First-principles data

[rev-vdW-DF2] Cu(110) slab with a single Sc-for-Cu substitution at 3.7 Å depth: Δz of Sc from the topmost clean-surface atoms (positive outward) = -3.65 Å, off-center displacement of Sc = 0.09 Å, distance between Sc and the closest Cu atom = 2.60 Å, net charge on scandium (Bader partitioning) = 1.39 e, largest shift in a host atom's position = 0.19 Å
[rev-vdW-DF2] Co/Si-terminated CoSi(100) with one Co atom 4.3 Å below the surface replaced by Sc: Δz of Sc from the topmost clean-surface atoms (positive outward) = -4.28 Å, off-center displacement of Sc = 0.08 Å, distance between Sc and the closest Si atom = 2.52 Å, distance between Sc and the closest Co atom = 2.57 Å, net charge on scandium (Bader partitioning) = 1.26 e, largest shift in a host atom's position = 0.31 Å